Computed values

## dangling bond of N3≡Ga• type near the SiO2 interface with both polar faces of Al0.25Ga0.75N, 0.6 Å into the Al0.25Ga0.75N from interface 1, the metal face, (0001), of Al0.25Ga0.75N against SiO2, total charge 0, reaction: among the atoms of Ga-Cl + H2O, a step that breaks Al-Cl and forms Al-O
HISS results
remark: one path at one site in one model; a more direct path may be much lower; not checked against measurements
energy at the top of the reaction barrier, taking the isolated uncharged passivated site plus H2O in vacuum as zero: 0.39 eV